Simulation summary

At the r²SCAN with HSE06 band edges level, interstitial H in alpha-quartz-type GaAsO4 (P3121) (in the growth that favours it most) (remark: further charges may be stable) shows a formation energy with Fermi level at valence band top (charge +1) of -2.26 eV and a formation energy with Fermi level at valence band top (charge -1) of 7.09 eV. According to DFT-HSE06, a chemically disordered alloy of Fe$_{0.25}$Al$_{0.75}$F$_3$ (R$\bar{3}$c) has a computed band gap of 5.6 eV. According to DFT-r2SCAN, an Y$_3$IrCu$_2$Al$_3$(10$\bar{1}$0) slab (P$\bar{6}$2m) (terminated by Y over Cu) has an outer atoms move out from slab middle (Y) of -0.12 Å. According to r²SCAN+rVV10 with HSE06 band edges, aluminum replacing magnesium in Cu₂MgSiTe₃S (No. 8) has a zero phonon line (hole capture at charge 0) of 1.38 eV, a relaxation energy (hole capture at charge 0) of 0.26 eV, a mean phonon energy (hole capture at charge 0) of 26 meV, a lower bound on the Huang Rhys factor (hole capture at charge 0) of 10.0, a classical barrier to nonradiative capture (hole capture at charge 0) of 1.18 eV and an emission peak if radiative (hole capture at charge 0) of 1.12 eV. According to DFT-r2SCAN, Cl$_{i}$ diffusion in 4H-SiC (1+ charge state) has a migration barrier (within the (0 0 1) plane) of 1.97 eV and a upper bound on the migration barrier (in all three dimensions) of 2.34 eV. According to DFT-r2SCAN, a Cu$_3$VSeS$_3$(0001) slab (R3m) (terminated by V over SeS$_3$, from the bulk band edges) has an electron affinity of 3.2 eV. According to PBE0, Si$_{Hf}$-S$_{O}$ in baddeleyite-type HfO$_2$ (remark: S_O–Si_Hf(+4) has rearranged away from the named sites; a level of S_O–Si_Hf may be missing) has a binding energy (positive if they attract) (S_O(+4) + Si_Hf(0) → S_O–Si_Hf(+4)) of 3.63 eV. According to r²SCAN+U, a Sr$_2$Mn$_2$O$_5$(010) slab (Pbam) (terminated by O over Sr) has a moment within spheres of topmost atoms (Mn) of 3.01 μB.